| Compound | Symmetry | Functional | Electron effective mass m* [m0] |
|---|---|---|---|
| In2Ga2AlN5 | R3m | DFT-PBEsol | 0.09 |